Calculated properties

At the r2SCAN-D4//ωB97X-D3(BJ) level, the gas-phase ion-pair formation e⁻ + Sc(iPr)Cl2 → Sc(iPr)Cl⁺ + Cl⁻ + e⁻ (remark: not checked against measurements) shows a thermodynamic threshold energy at 0 K of 7.56 eV.
At the CCSD(T)//ωB97X-D3(BJ) level, the gas-phase dissociative electron attachment e⁻ + HfCl2(NEtMe) → HfCl(NEtMe) + Cl⁻ (remark: not checked against measurements; the spin-orbit correction may lower a closed shell slightly too much) shows a thermodynamic threshold energy at 0 K of 1.52 eV.